First-principles data

With PBEsol on HSE06 geometries, we obtain for the Li-Ga pair (Li_{i}–Ga_{Si}) in α-quartz SiO2 (charge -1, spin 1/2, about C1 symmetry, nucleus: O with 1 Si at 1.57 Å and 1 Ga at 1.88 Å, 1.88 Å from the atom with the most spin) (remark: this charge is never the stable one) a ¹⁷O hyperfine coupling (A_xx + A_yy + A_zz)/3 of -110 MHz, an anisotropic ¹⁷O hyperfine coupling constant b (A∥ = a + 2b) of -17.6 MHz and a local spin population from Voronoi analysis of 0.123 electrons.
With HSE06-D3(BJ), we obtain for the band of the antisymmetric Hf-O stretch of OH bonded to two Hf (mixed with the symmetric Hf-O stretch of OH bonded to two Hf; bend of OH bonded to two Hf; 4 modes per cell) on hydroxylated (001) face of monoclinic-phase HfO2 with bridge-bonded OH at an areal density of 7.6 nm⁻² (1.1 nm² supercell) (remark: such values missed their lab check in r2SCAN+rVV10; less sure, as it couples to atoms that were held) an intensity-weighted harmonic frequency ΣI_iω_i/ΣI_i of 524 cm⁻¹.
With DD-RSH-CAM, we obtain for Cr incorporated on the Al sublattice (Cr_{Al}) in Al4Sb3As (P-43m) (alloy with ordered site occupancies) (remark: spin-orbit coupling matters here, and is left out; less sure for a partly filled d or f shell; this method missed its lab check) an acceptor level (0/-) above E_v of 0.49 eV and an acceptor level (0/-) below E_c of 0.98 eV.
Calculations on As replacing Ga near the interface between an Al2O3 overlayer and In0.5Ga0.5As(110) (9.1 Å from interface 2 on the In0.5Ga0.5As side, lower In0.5Ga0.5As (110) abutting Al2O3, 4×As coordination) with TASK (remark: one site in one model; shallow levels aren't counted) yield a stable charge state at the VBM of In0.5Ga0.5As of 2 e and an equilibrium charge state with E_F at the conduction band edge of In0.5Ga0.5As of 0.00 e.
Calculations on the band of the bend of OH bonded to Hf and In (mixed with the Hf-O stretch of OH bonded to Hf and In; the lower in wavenumber of 2 such; one mode per cell) at the reacting site after the step O-H* + HfCl4 → O-HfCl3* + HCl on In2O3(111) (bixbyite, hydroxylated, 3.4 bridging OH/nm²) (1.8 nm² supercell) with r2SCAN+rVV10 (remark: such values missed their lab check in r2SCAN+rVV10; the product may have lower forms) yield a harmonic vibrational frequency of 517 cm⁻¹ and a vibrational wavenumber in the harmonic approximation with hydrogen exchanged for deuterium of 446 cm⁻¹.
With RPBE, we obtain for diffusion of the Ru self-interstitial along the coincidence interface of RuAl(110) with N-terminated TiN(111) (13:21 coincidence cell, rotation angle 11.3°, TiN strained by 1.7% and -1.2%) (remark: the same calculation in r2SCAN missed its lab check; an idealized interface; metastable, as the host can rebuild around the defect) a defect formation energy at the boundary minus that of the same defect in bulk RuAl of -1.45 eV.
With r2SCAN+rVV10, we obtain for (111)-oriented polar orthorhombic HfO2 (space group Pca2_1) between short-circuited (0001)-oriented ruthenium electrodes (6 cation planes thick, hcp Ru strained to fit the film, abrupt single-domain model, polarization counted from cubic fluorite, polarized from bottom to top, with one O vacancy just under cation plane 2 from the bottom (by its place in the cubic fluorite), on a site that is fourfold in the bulk, one per 45 Å², neutral cell, planes counted from the interface that the polarization points away from) (remark: not checked against measurements) a N(E_F) in cation plane 1 of 0.11 per eV per cation, a N(E_F) in cation plane 2 of 0.013 per eV per cation, a N(E_F) in cation plane 3 of 0.00068 per eV per cation, a N(E_F) in cation plane 4 of 0.00041 per eV per cation, a N(E_F) in cation plane 5 of 0.0073 per eV per cation and a N(E_F) in cation plane 6 of 0.15 per eV per cation.
With r2SCAN+rVV10, we obtain for rutile TiO2 with 2 Y for Ti and 1 W for Ti in 16 formula units (lowest arrangement found, stress-free, space group P1) (remark: not checked against measurements; the rutile cell can't hold a distortion that may lower it) a fractional contribution of oxygen to the valence band edge of 0.98, a normalised weight w_Ti at the conduction band edge of 0.78, a normalised weight w_W at the conduction band edge of 0.13 and a normalised weight w_O at the conduction band edge of 0.08.
Calculations on the reaction NH3(g) + CH3* → NH2* + CH4(g) (exchange with a surface group; the molecule's H atom bonds to the surface group's C atom, and the rest of the molecule stays on the surface) at a surface Ga atom on GaN(10-10), clean except for one Sc in the nearest like top site not bonded to the site (H* on an N next to the site, 1.32 nm² cell) with transition-state theory on r2SCAN+rVV10 (remark: not checked against measurements; the barrier may be largely the molecule's release from another site) yield a log10 of the reaction rate per free site in s⁻¹ from the gas at 1 Torr and 700 °C of 0.9, a log10 of the reaction rate per free site in s⁻¹ from the gas at 1 Torr and 900 °C of 1.0, a log10 of the reaction rate per free site in s⁻¹ from the gas at 1 Torr and 1100 °C of 1.1, a log10 k_ads→TS (k in s⁻¹) at 700 °C of 4.3, a log10 k_ads→TS (k in s⁻¹) at 900 °C of 5.8 and a log10 k_ads→TS (k in s⁻¹) at 1100 °C of 6.8.
Calculations on a Cl atom (in Cl2Ti; bonded to Ti, and to Rh of the surface; one of 2 alike) of the adsorbed product of the step TiCl3* → TiCl2* + Cl* (earlier: TiCl4 dissociates at its bond to Cl) on clean (111) surface of rhodium (adsorbate coverage of 1.01 per nm²) with r2SCAN ΔSCF on r2SCAN+rVV10 geometries (remark: not checked against measurements; the product may have lower forms) yield a Cl 2p3/2 binding energy shift relative to Cl bonded to Ti in gas-phase TiCl4 (work function of the adsorbate-free surface added) of -2.44 eV, a Cl 2p3/2 BE shift, initial-state part (adsorbate-free surface WF added, reference: Cl bonded to Ti in gas-phase TiCl4) of -0.03 eV and an electronic relaxation part of the work-function-corrected chlorine 2p3/2 XPS shift vs. Cl attached to Ti in TiCl4 vapour (Φ of the adsorbate-free surface added) of -2.41 eV.
Calculations on the Si-Nb pair (Si_{Zr}–Nb_{Zr}) in monoclinic ZrO2 (P21/c) (charge -1, spin 1, about C1 symmetry, nucleus: O with 1 Si at 1.69 Å, 1 Zr at 2.16 Å and 1 Nb at 2.26 Å, 2.26 Å from the atom with the most spin) with PBEsol on HSE06 geometries yield a ¹⁷O hyperfine coupling (A_xx + A_yy + A_zz)/3 of 1.68 MHz, an anisotropic ¹⁷O hyperfine coupling constant b (A∥ = a + 2b) of -1.83 MHz, an oxygen-17 quadrupole coupling constant (QCC) of -3.61 MHz and a local spin population from Voronoi analysis of 0.060 electrons.
Calculations on the etch step (*Ge)2(*GeH)SiH + HCl(g) → (*Ge)(*GeH)SiHCl + *GeH (HCl breaking the Si-Ge back bond) on H-terminated Si0.5Ge0.5(100)-(2×1) with one H per dimer atom (fourfold-coordinated Si, initially 1.49 Å from H and 2.38/2.39/2.45 Å from its Ge neighbors, 2.38 Å bond dissociates, 1.22 nm² simulation cell) with RPBE//r2SCAN+rVV10 (remark: not checked against measurements; one random arrangement of the alloy) yield an energy of adsorption before reaction (negative = favourable) of 0.14 eV, an E_rxn (product minus isolated reactants) of 0.42 eV and a reaction energy at the most favourable site found (product relative to separated reactants) of 0.22 eV.